Computed values

formula, symmetry, theory, result
Bi2Sb2C3H6Te5Cl2, P1, rev-vdW-DF2, volume 22 Å^3/atom
Pb₂Sn₂O₇, "Fd3̄m, no. 227", r2SCAN+rVV10, ρ 8.59 g/cm^3; formation energy with respect to competing phases 77 meV atom⁻¹; atomisation energy per atom 4.48 eV atom⁻¹; density of states at the Fermi energy 0.13 per eV per atom